Simulation summary

thermal ALD of Mo on Mo(321) from Mo((CH3)3CN)2(N(CH3)2)2, then O3, then H2, doses: 10 Pa for 2 s then 100 Pa for 10 s then 100 Pa for 10 s, with 5 s purges | a mean-field microkinetic model on rev-vdW-DF2 (worse than guessing on published processes) (remark: this model missed its lab check; every site acts as a step edge in the model; the model has no sink for the precursor's carbon, so any that stays limits growth; saturation is unsure, as dense layers rebuild the surface; no growth of Mo, with solid MoO2 favoured; that may be false, as this functional puts deposition too far uphill; not yet steady) | net Mo loading per cycle at T = 300 °C: 0.011 atoms/nm²